{"compound": "ordered Si0.5Ge0.5", "space_group": "R3m, rhombohedral", "method": "DFT-LDA", "remark": "doubtful: it includes the strain energy of another functional's geometry", "energy relative to the P4322 order [meV/atom]": 0.722}